{"compound": "SrMnSi", "space_group": "P4/nmm", "method": "GGA-PBEsol", "remark": "without LO-TO splitting", "highest zone-center phonon [cm⁻¹]": 375}
{"compound": "Ca2Ir3As4", "space_group": "#99", "system": "under uniaxial strain of -0.75% in the [001] direction", "method": "GGA-PBEsol", "energy relative to the unstrained cell [meV/atom]": 0.353, "uniaxial stress, positive in tension [GPa]": -0.813}
{"compound": "Ni5Cu2Sn", "space_group": "#139", "method": "r²SCAN", "theoretical band gap [eV]": 0.00}
{"compound": "KAg3HfTe4", "space_group": "P-43m", "method": "GGA-PBEsol", "formation energy [eV per atom]": -0.44}
{"compound": "In3AlAs4", "space_group": "#6", "system": "ordering with P1 symmetry, 42% of pairs unlike", "method": "DFT-LDA", "remark": "doubtful: it includes the strain energy of another functional's geometry", "formation energy [eV per atom]": -0.25}
{"compound": "C16H6Cl2N4", "space_group": "P21/c", "method": "r2SCAN+D4", "hole mass (harmonic mean over directions) [m_e]": 3.297}
{"compound": "Nb4O5", "space_group": "#137", "system": "+1.2% (100) biaxial strain", "method": "GGA-PBEsol", "reflectance at 589 nm [%]": 45.05, "refractive index at 589 nm": 4.316, "extinction coefficient at 589 nm": 1.777, "refractive index at 193 nm": 1.989, "extinction coefficient at 193 nm": 1.272}
{"compound": "CuGaCl4", "space_group": "#82", "method": "WC", "elastic constant C33 [GPa]": 24.08, "elastic constant C44 [GPa]": 12.16, "Poisson's ratio (Hill average)": 0.206, "longitudinal speed of sound in a polycrystal [km/s]": 2.472, "transverse speed of sound in a polycrystal [km/s]": 1.504, "elastic Debye temperature [K]": 170.8}
{"compound": "Ba3Au2Zn2P4", "space_group": "#164", "system": "-1% (0001) biaxial strain", "method": "optPBE-vdW", "volume [Å³ per atom]": 24.7}
{"compound": "NaBaTiBiO6", "space_group": "#216", "system": "biaxially strained by +1% in the (001) plane, cell otherwise fixed", "method": "HSE", "remark": "doubtful: two programs disagree under PBEsol", "theoretical smallest direct gap [eV]": 2.176}
{"compound": "PbGeS2O8", "space_group": "R-3m", "system": "on the lattice of BaGeS2O8", "method": "HSE", "theoretical band gap [eV]": 4.23}
{"compound": "SiCl4", "space_group": "#217", "system": "same cell size and shape as SiBr4", "method": "r2SCAN+D3(BJ)", "onset of strong absorption (10 per μm) [eV]": 7.473, "reflectance at 589 nm [%]": 4.411, "refractive index at 589 nm": 1.532, "extinction coefficient at 589 nm": 0.000, "refractive index at 193 nm": 1.796, "extinction coefficient at 193 nm": 0.000}
{"compound": "YNiIn", "space_group": "#12", "method": "GGA-PBEsol", "theoretical band gap [eV]": 0.00}
{"compound": "FeCoIn", "space_group": "#107", "method": "HSE", "remark": "doubtful: it includes the strain energy of another functional's geometry", "formation energy [eV per atom]": 0.00}
{"compound": "Mg2LaTaO6", "space_group": "#12", "method": "r²SCAN", "volume [Å³ per atom]": 13.4}
{"compound": "Mg4La4BiSb3O2", "space_group": "#38", "method": "GGA-PBEsol", "bulk modulus [GPa]": 70}
{"compound": "BaGeAs2O8", "space_group": "C2/m", "method": "HSE", "theoretical band gap [eV]": 5.05}
{"compound": "LaRhPtSi2", "space_group": "P4/nmm", "method": "vdW-DF2", "density of states within about 0.2 eV of the Fermi level [states/eV per atom]": 0.475}
{"compound": "Co2In3", "space_group": "#164", "method": "GGA-PBEsol", "transverse speed of sound in a polycrystal [km/s]": 2.479, "elastic Debye temperature [K]": 319.8}
{"compound": "KNiO6I", "space_group": "#149", "method": "r²SCAN", "remark": "doubtful: two programs disagree under PBEsol", "median energy of the optical transitions [eV]": 4.032}
{"compound": "NbCu7", "space_group": "#225", "method": "GGA-PBEsol", "lowest optical phonon at the zone centre (negative if imaginary) [cm⁻¹]": 62.99}
{"compound": "YAlO2S", "space_group": "P4mm", "method": "GGA-PBEsol", "elastic Debye temperature [K]": 553.6}
{"compound": "HfNb3O8", "space_group": "#166", "system": "+1% (0001) biaxial strain", "method": "PET-OMAD-S (machine-learned potential)", "volume [Å³ per atom]": 10.3}
{"compound": "LaNiO3", "space_group": "#74", "system": "-1.5% (001) biaxial strain", "method": "SOGGA", "density of states within about 0.2 eV of the Fermi level [states/eV per atom]": 0.336, "energy relative to the unstrained cell [meV/atom]": 4.573, "mean in-plane stress, positive in tension [GPa]": -4.519}